fluorite-type lutetium dihydride was studied in r²SCAN, where its electron-phonon coupling constant λ equals 0.335 and its electronic MFP λ$_e$ (T = 300 K) equals 10.01 nm.